First-principles data

[PBEsol] Fr3AtI2Br3Cl3 (space group Cm): CBM effective mass = 0.64 m0
[HSE06] BaSrPBr (space group R3m): CBM effective mass = 0.61 m0
[r2SCAN] BeCd4Se2Te3 (space group Cm): CBM effective mass = 0.12 m0
[HSE06+D3(BJ)] YMgNS (space group R-3m): CBM effective mass = 0.50 m0